DFT results

| crystal | symmetry | system | method | remark | result | experiment |
|---|---|---|---|---|---|---|
| Cs2KInCl6 | Fm-3m | (110) surface, 15.4 Å film | DFT (r2SCAN) | - | computed electronic band gap 4.04 eV | - |
| RbKLi2Se2 | P4mm | Bi_Se defect (site 2 of 2), 1 of 8 replaced | hybrid DFT (HSE06) | - | M_tot per cell 1 μ_B; largest on-site spin moment 0.402 μ_B | - |
| ZrIr2In | P4/mmm | Y_Zr defect, 1 of 8 replaced | DFT (r2SCAN) | - | energy of substitution -0.08 eV | - |
| Sc6In2N | Fm-3m | neutral V_N defect, 36-atom supercell, referenced to the pure elements | optB88-vdW | doubtful: it includes the strain energy of another functional's geometry | energy of formation 5.04 eV | - |
| In2Al4As3Sb3 | Cm | Ga_Al defect (site 1 of 4), with 6.25% gallium | hybrid DFT (HSE06) | - | computed largest Eg near the Fermi energy 0.961 eV; computed E_gap (HOMO-LUMO) 0.961 eV | - |
| ScZr2N3(10-10) slab | P-3m1 | 11.1-Å-thick slab | DFT (r2SCAN) | - | average distance from each atom to its closest neighbor 2.148 Å; film thickness (nucleus to nucleus) 9.934 Å; min. internuclear distance 1.963 Å | - |
| Tm2Ni2Al(100) slab | Immm | 4.1-Å-thick slab | DFT (PBEsol) | - | average distance from each atom to its closest neighbor 2.470 Å; film thickness (nucleus to nucleus) 2.563 Å; min. internuclear distance 2.277 Å | - |
| BaAuO2 | P63/mmc | S_O defect, 1 of 16 replaced | DFT (LDA) | - | DOS within ~0.4 eV of EF 1.100 states/eV per atom | - |
| ZrNi2Si | - | (10-10) film, thickness t ≈ 10 Å (ordered-cell indices), Ru substitution at the outermost Ni sites | DFT (PBEsol) | - | average distance from each atom to its closest neighbor 2.417 Å; distance between the outermost atomic planes 9.144 Å; substituent–host NN distance in the slab 2.363 Å | - |
| Pt5GaP | P4/mmm | - | DFT (r2SCAN) | - | DOS within ~0.4 eV of EF 0.195 states/eV per atom | - |
| HfZrAsP | P-6m2 | Cl_P defect, 1 of 8 replaced | r²SCAN+SOC | - | DOS within ~0.4 eV of EF 0.311 states/eV per atom | - |
| NiCl2 | P63mc | - | r²SCAN+rVV10 | - | computed largest Eg near the Fermi energy 2.217 eV; computed E_gap (HOMO-LUMO) 2.217 eV | NiCl2 (R-3m): band gap 4.7 eV |
| Co7Ga | Fm-3m | Sn substituting for Ga, 1 in 4 | DFT (r2SCAN) | - | a-axis lattice constant 7.144 Å; doped-site bond distance d_avg, averaged over the 12 nearest neighbours 2.590 Å; relative change in volume per atom 1.858 % | - |
| PbSnSTe | Cm | (010) surface, 8.6 Å film | DFT (LDA) | - | conduction band minimum below the vacuum level 3.83 eV | - |
| MnFe2Pd3Ni3 | R32 | - | DFT (r2SCAN) | - | atomic volume 12.9 Å3/atom | - |
| Mg2NiAl3 | P63/mmc | neutral V_Mg defect, simulation box of 36 atoms | DFT (PBEsol) | - | DOS within ~0.4 eV of EF 0.344 states/eV per atom | - |
| ZrTi2Sn2Se10 | - | neutral V_Ti defect in a sheet, simulation box of 30 atoms | hybrid DFT (HSE06) | doubtful: the moment doesn't fit the electron count, so bands are partly filled on this k-mesh | computed largest Eg near the Fermi energy 0.471 eV; computed E_gap (HOMO-LUMO) 0.000 eV; M_tot per cell 1 μ_B; largest on-site spin moment 0.295 μ_B | - |
| ordered LaP0.8Sb0.2 | C2/m | neutral V_La defect (next to 5 P and 1 Sb), simulation box of 30 atoms | DFT (r2SCAN) | - | DOS within ~0.4 eV of EF 0.475 states/eV per atom | - |
| Ga2BiSbO8 | Cmmm | (100) surface, 9.7 Å film | DFT (r2SCAN) | - | E_vac − EF 7.31 eV | - |
| In2ScAg3 | P4/mmm | - | DFT (r2SCAN) | - | DOS within ~0.4 eV of EF 0.449 states/eV per atom | - |
| alpha-SrSiO3 | C2/c | Cu_Si defect (site 2 of 2), 1 of 6 replaced | DFT (r2SCAN) | - | M_tot per cell 3 μ_B; largest on-site spin moment 1.068 μ_B | - |
| MgCd2ZnS4 | R3m | (11-20) surface, 10.0 Å film | hybrid DFT (HSE06) | - | average distance from each atom to its closest neighbor 2.408 Å; film thickness (nucleus to nucleus) 8.634 Å; min. internuclear distance 2.256 Å | - |
| α-Sn | Fd-3m | Hf_Sn defect, 1 of 32 replaced | DFT (PBEsol) | - | DOS within ~0.4 eV of EF 0.152 states/eV per atom | - |
| Zr7As4 | P-1 | neutral As vacancy (site 3 of 4), 44-atom cell, Zr-rich | r²SCAN+SOC | doubtful: it includes the strain energy of another functional's geometry | energy of formation 1.52 eV | - |